{"formula": "CsMnFeTe3", "sg": "C2221", "xc": "r2SCAN linear response", "linear-response magnon speed [km/s]": 24.7}
{"formula": "VO", "sg": "Pbcm", "xc": "r2SCAN linear response", "linear-response magnon speed [km/s]": 112.1}